When an ordered monolayer of the sulfonic acid C10H5F17O3S (R-SO3H → RSO3* + ½ H2, R = 1H,1H,2H,2H-perfluorodecyl) on bare Cu(111) (3.04 molecules per nm², 1 per cell) is calculated with rev-vdW-DF2 (remark: not checked against measurements), the reaction energy per molecule relative to the uncoated surface and gas-phase molecules (negative = favorable) is -1.60 eV, the ΔE$_{rxn}$ per unit area (vs uncoated surface + gas, negative if exothermic) is -4.9 eV/nm² and the substrate workfunction (WF) before SAM deposition is 5.06 eV.
We ran PBE0-D3(BJ)//ωB97X-D3(BJ) on the gas-phase dissociation CuCl(vtms) → Cu(vtms) + Cl (vtms: vinyltrimethylsilane) (remark: not checked against measurements) and found that its ΔE$_{diss}$(0 K) is 5.10 eV.
When a metal with a share of the trapped electrons at an O vacancy holding one H (charge -1; with two electrons trapped on metals) in amorphous In-Ga oxide (In:Ga = 1:5) is calculated with LAK on r2SCAN geometries (remark: such values missed their lab check; a learned potential made the glass; some sites include a lasting rearrangement of the glass; most sites are probably less stable than at charge +1), the average magnitude of C_Q(⁷¹Ga) over 7 such Ga sites is 19.1 MHz, the smallest absolute ⁷¹Ga NQCC (C_Q) across 7 sites where that atom is Ga is 6.3 MHz, the absolute ⁷¹Ga C_Q (highest of 7 sites where that metal is Ga) is 26.4 MHz and the 1σ variability of the ⁷¹Ga QCC magnitude (C_Q) among 7 Ga sites is 6.5 MHz.
We ran HSE06 hybrid DFT on Li$_2$AgSn [#216] (after r2SCAN structural relaxation) and found that its product of bulk resistivity and electron mean free path, ρ₀λ, for constant mean free path is 12.2 ×10⁻¹⁶ Ω m².
We ran r2SCAN on r2SCAN+rVV10 geometries on one Ar atom in Si$_{32}$P$_4$O$_{74}$ model of phosphosilicate glass with one phosphorus atom per eight silicon atoms (energetically preferred site in one glass model, centered 2.88 Å from the nearest atom of the unperturbed network, closest approach Ar–O at 2.95 Å) (remark: not checked against measurements; the glass is a bond-switching model) and found that its energy of solution from the gas phase (negative if energetically favourable) is 0.12 eV.
When the reaction Sc(acac)2* + F* → Sc vacancy + ScF(acac)2(g) at a top Sc atom (originally bonded to 6 F) on ScF$_3$(100) surface at a six-coordinate site (surface unit cell of 1.62 nm²) is calculated with rev-vdW-DF2//r2SCAN+rVV10 (remark: not checked against measurements; a state may be metastable; crowded by its periodic images; includes a rearrangement of the surface; the vacancy's form may be peculiar to r2SCAN+rVV10), the energy cost of releasing the etch product from the surface into the gas phase is 3.84 eV.
When the reaction O-H* + HfCp(NMe2)3 → O-Hf(NMe2)3* + CpH (HfCp(NMe2)3 = (cyclopentadienyl)tris(dimethylamido)hafnium) on methylated amorphous SiO$_2$ as a model for SiOCH, with 2.8 Si–CH$_3$ nm⁻² and 1.4 OH nm⁻² (1.45 nm² surface unit cell) is calculated with optB88-vdW//r2SCAN+rVV10 (remark: not checked against measurements; one patch of a glass that a learned potential made; the slab may have a lower form), the overall energy change of reaction from isolated reactants to isolated products is -1.06 eV.
We ran r2SCAN+rVV10 on vacancy-compensated Er-doped Pca2₁ HfO$_2$, Er on 6.25% of cation sites and vacancies on 1.56% of O sites (cell relaxed to zero stress, single Hf$_{30}$Er$_2$O$_{63}$ SQS, all units switched together through Pbcm, oxygen penetrating the cation planes) and found that its mean anion displacement relative to the cations is 0.701 Å and its effective charge of an anion over its travel is -2.03 e.
We ran DFT-LDA on rutile TiO2 with 1 Ga for Ti and 1 interstitial H in 16 formula units (lowest arrangement found, stress-free, space group P1, the ideal rutile cell's axes a ≤ b) (remark: the same calculation in PBEsol on the r2SCAN+rVV10 structure missed its lab check; the rutile cell can't hold a distortion that may lower it) and found that its high-frequency dielectric constant along a is 6.92, its relative permittivity at optical frequencies for E ∥ b is 7.01 and its optical-frequency dielectric constant for E ∥ c is 8.29.
When vacancy-assisted Li migration in TiN [#225] (Ti-site species + V_Ti pair, chemical-potential range cut off by elemental precipitation or spontaneous vacancies, stability against other compounds not imposed) is calculated with optB86b-vdW on r2SCAN geometries (remark: the same calculation in r2SCAN missed its lab check; diffusion in real samples may be far faster), the diffusion activation energy at the equilibrium vacancy concentration under Ti-rich conditions is 5.91 eV and the diffusion activation energy at the equilibrium vacancy concentration under N-rich conditions is 3.40 eV.
When CHCHCHCCCHO on Rh(211) is calculated with RPBE//rev-vdW-DF2 (remark: the same calculation in rev-vdW-DF2 missed its lab check), the formation energy referenced to gas-phase CH$_4$, H$_2$O and H$_2$ is 8.66 eV.
We ran HSE06//r2SCAN+rVV10 on hydroxylated rutile SnO2(110), with 4.7 terminal OH and 4.7 bridging OH per nm², after adsorbing 1.6 HCl per nm² (surface unit cell of 1.29 nm²) (remark: sensitive to the slab's thickness) and found that its E$_{HOMO}$ of the slab's top half (vs. vacuum level) is -8.39 eV and its conduction band minimum of the slab's upper half relative to vacuum is -5.13 eV.